Computed values

[r2SCAN] PbGe6Si (space group P3m1): computed electronic band gap = 0.00 eV
[HSE06] MgZnSSe (space group Pmm2), at 0.5 GPa: computed electronic band gap = 3.21 eV